- AlFeHfPt in F-43m, no. 216: r2SCAN orbital-resolved DOS at EF for Hf 5d (eV⁻¹ per Hf atom) 0.29, orbital-resolved DOS at EF for Fe 3d (eV⁻¹ per Fe atom) 0.62, orbital-resolved DOS at EF for Pt 5d (eV⁻¹ per Pt atom) 0.15, orbital-resolved DOS at EF for Al 3p (eV⁻¹ per Al atom) 0.15
- La₂Pt₆Si in C2/m, no. 12: r2SCAN real part of the dielectric function at 633 nm -1.6, imaginary part of the dielectric function at 633 nm 26
- La₂Mg₄NiPd in Amm2, no. 38: r2SCAN n(La 5d) per atom summed over filled states 2.7, DOS-weighted average of E − EF over occupied La 5d states -1.75 eV, n(La 4f) per atom summed over filled states 0.2, DOS-weighted average of E − EF over occupied La 4f states -1.28 eV, n(Ni 3d) per atom summed over filled states 9.0, DOS-weighted average of E − EF over occupied Ni 3d states -1.57 eV
- Y2Au6In in C2/m: r2SCAN atomic volume 20 Å³ per atom
- CaLaPd5Ga2 in P4/mmm: r2SCAN magnitude of e²qQ/h at the La site 19.1 MHz, La NQR frequency ν_NQR (highest line) 4.09 MHz, EFG Vzz (Ga) -0.74 ×10²¹ V/m², Ga quadrupolar asymmetry parameter ηQ 0.00, magnitude of e²qQ/h at the Ga site 3.04 MHz, Ga NQR frequency ν_NQR (highest line) 1.52 MHz
- Tl3Sc2US6 in C2/m: r2SCAN electron effective mass 1.20 mₑ
- Fe₅Rh in C2/m, no. 12: r2SCAN incompressibility 192 GPa
- Ir₂Mg₃Sr₂ in C2/m, no. 12: r2SCAN g(EF) 0.41 per eV per atom
- B₂Li₂S₇ in C2/c, no. 15: r2SCAN CB effective mass me* at 10° from the a* direction 0.37 mₑ, effective electron mass at 10° to the c direction 1.7 mₑ, electron m* (∥ b) 5.4 mₑ
- Cl₆PuSr in R-3, no. 148: r2SCAN+rVV10 Pu spin moment magnitude (with SOC) 3.67 μ_B, total spin magnetization with SOC 3.84 μB per formula unit
- C₂TaTi₃ in R-3m, no. 166: r2SCAN E_form -0.7 eV/atom
- NiPdTe₂ in P-1, no. 2: r2SCAN Ni–Ni nearest-neighbor distance 2.31 Å, shortest Ni–Te bond length 2.44 Å, shortest Ni–Pd bond length 2.66 Å, shortest Pd–Te bond length 2.68 Å